First-principles data

HSE06 run on Ca-Ag compound Ca3Ag2 (#127), (100) facet, 16.0 Å thick film (remark: doubtful) finished: density of states within about 0.2 eV of the Fermi level = 0.573 states/eV per atom
r2SCAN run on L21 ScPd2Ga, (110) facet, 11.1 Å thick film finished: work function = 3.99 eV
MACE-MPA-0 (machine-learned potential) run on hafnium niobium iridium oxide HfNb2IrO8 (#65), (100) facet, 10.2 Å thick film finished: surface energy = 1.21 J/m2
r2SCAN run on Sr-Ni-Ga compound Sr3Ni3Ga4 (#160), neutral O_{i} defect, 30-atom supercell, elemental reference states finished: formation energy = -3.74 eV
PET-OMat-S (machine-learned potential) run on strontium platinum silver antimonide Sr2Pt3AgSb4 (#21), Ba_{Sr} defect, 1 of 6 replaced finished: substitution energy = -0.15 eV
HSE06 run on sodium platinum sulfide Na2PtS2 (#71), (010) facet, 9.9 Å thick film finished: calculated band gap = 0.83 eV
r2SCAN run on NbPt3 (P21/m), Ag substituting for Nb (site 2 of 2), 1 in 8 finished: density of states within about 0.4 eV of the Fermi level = 0.580 states/eV per atom
r2SCAN run on niobium silver fluoride Nb2AgF12, two-dimensional structure finished: work function = 8.66 eV
r2SCAN run on Mn-Fe-Rh compound MnFe2Rh9 (#123) (remark: not the ground state) finished: lattice constant a = 3.784 Å, lattice constant c = 11.38 Å
PBEsol run on AgBiSTe (#129) (remark: without LO-TO splitting) finished: highest zone-center phonon = 291 cm-1
r2SCAN run on Co2CuAl2 (I4/mmm), (110) surface, 6.0 Å film (remark: doubtful) finished: work function = 4.57 eV
r2SCAN run on potassium scandium sulfide KScS2 (#166), Cl_{S} defect, 1 of 14 replaced finished: lattice constant a = 3.828 Å, lattice constant c = 21.74 Å, mean distance from the doped site to its 3 nearest neighbours = 2.811 Å, change in volume per atom = 0.007 %
PBEsol run on ordered Sn2.5Ge0.5N4 (#166) finished: volume = 12.7 Å³/atom
PBEsol run on La-Pd-Ir-Sn compound La2Pd3IrSn4 (#115), neutral V_{Sn} defect (site 1 of 3), 30-atom supercell, elemental reference states (remark: doubtful: the cell's symmetry or starting geometry may have kept it from a lower structure) finished: formation energy = 2.45 eV
PBEsol run on Ca2SnS3O (#26) finished: volume = 19.9 Å³/atom
EAM (force field) run on Fe-Pd-Cu compound FePd2Cu (#139), (100) facet, 9.7 Å thick film finished: surface energy = 1.67 J/m2
LDA run on Ag2SiSeTe2 (#36), (010) facet, 7.4 Å thick film finished: electron affinity = 4.36 eV
PBEsol run on Ti2ZnN (P63/mmc), Nb substituting for Ti, 1 in 16 finished: substitution energy = 0.86 eV
r2SCAN run on Hf-Ti-Al compound HfTi2Al4 (#139), (101) facet, 4.1 Å thick film (remark: doubtful) finished: shortest distance between two atoms = 2.580 Å
HSE06 run on In-Sn-Bi compound InSnBi (#107), (100) facet, 3.6 Å thick film (remark: doubtful: it includes the strain energy of another functional's geometry) finished: surface energy = 0.35 J/m2
r2SCAN+SOC run on Hf-Cu-Ga compound Hf6CuGa2 (#189) finished: density of states within about 0.4 eV of the Fermi level = 0.820 states/eV per atom
PBEsol run on V6IrAu (Pm-3) finished: density of states within about 0.4 eV of the Fermi level = 1.072 states/eV per atom, shear modulus (Hill average) = 107.5 GPa, Young's modulus (Hill average) = 279.7 GPa, elastic constant C11 = 426.8 GPa, elastic constant C12 = 138.0 GPa, elastic constant C44 = 88.10 GPa
LDA run on Rh-Ni compound Rh3Ni (#221) (remark: doubtful: it includes the strain energy of another functional's geometry) finished: formation energy = 0.09 eV/atom
PBEsol+DMFT run on indium tin molybdenum oxide In2SnMoO8 (#65), neutral Mo_{In} defect, 24 atoms/cell finished: largest lasting moment of a d shell in the paramagnet = 0.858 μB, largest instantaneous moment of a d shell = 1.659 μB